Calculated properties

Compound & Space group & Method & Result \\
\hline
Hf4Si3AsTe4 & P-42m & r2SCAN & formation energy -0.82 eV/atom \\
Ba2BiSb2 & Immm & r2SCAN+rVV10 & bulk modulus 40 GPa \\
trigonal YGeSbO$_{6}$ & P312, No. 149 & a learned potential, at 300 K with vibrations, on a structure that the potential relaxed and DFT didn't & volume at 300 K with vibrations by a learned potential 12.02 Å³ per atom \\
tetragonal SrAg$_{2}$SiSe$_{4}$ & I-42m, No. 121 & r2SCAN & volume 25.1 Å³/atom \\